bare tetragonal SrTiO3(001), TiO2-ended, ordered monolayer of the phosphonic acid C4H11O3P (R-PO(OH)2 → RPO3H* + H*, R = butyl, H* on a surface anion), surface density 2.2 molecules per nm², 2 in each cell by rev-vdW-DF2 => number of gauche bonds in the tails 0 per cell, mean number of bonds to the surface 2 per molecule, mean bond length from the molecule's O to the surface's Ti 1.98 Å
a single Pd adatom at a B step (with a triangular microfacet) of Ag(111) by GGA-PBEsol (remark: the same calculation in r2SCAN+rVV10 missed its lab check on barriers) => hopping barrier on the upper terrace 0.058 eV, hopping barrier along the step's foot 0.445 eV, barrier for descending the step by a hop, from its upper edge 0.707 eV, Ehrlich-Schwoebel barrier by a hop (descent saddle less terrace saddle) 0.637 eV, barrier for descending the step by exchange, from its upper edge 0.074 eV, Ehrlich-Schwoebel barrier by exchange (descent saddle less terrace saddle) 0.004 eV
amorphous phase of Nb2O5, reaction Nb-O + HF → Nb-F + H-O of one molecule with one Nb-O bond, at one Nb–O–Nb linkage of 99°, 1.88 Å breaking bond selected for a low-energy final state, target Nb bonded to 5 O, leaving O to 2 Nb by r2SCAN on r2SCAN+rVV10 geometries (remark: the same calculation in r2SCAN+rVV10 missed its lab check on reaction energies; a learned potential made the glass; other bonds change too; the search is unsure in glasses with a metal; the molecule splits at another bond first; the attacked bond doesn't fully break) => reaction energy (from the free gas and the empty glass, negative if favourable) -1.50 eV
SiO2/Si0.75Ge0.25(001) strained to Si, Si atom (bonded to 3 Si at 2.32 to 2.36 Å and 1 Ge at 2.40 Å; 3.9 Å from the defect's centre; 6.3 Å into the Si0.75Ge0.25 from the interface) at a Ge vacancy (charge 0; 6.3 Å into the Si0.75Ge0.25 from the interface) in a stack by HSE (remark: one small model of the interface; the alloy is an ordered stand-in) => intrinsic-atomic-orbital (IAO) charge of Si (ground state) 0.01 e